DFT results

HSE06 predicts that S on N's site next to a vacancy of B in BN (space group F-43m) (charge +1, spin 1/2, about Cs symmetry, nucleus: B with 4 N at 1.54 to 1.56 Å, 1.54 Å from the atom with the most spin, mean of 2 alike) (remark: may be spin-contaminated) has a ¹¹B quadrupolar coupling constant C$_Q$ of -0.19 MHz, a spin density integrated over the atom's Voronoi cell of -0.006 electrons, an integrated s spin density inside the atomic PAW sphere of -0.004 electrons and a p-orbital spin population in the atom's PAW sphere of -0.010 electrons.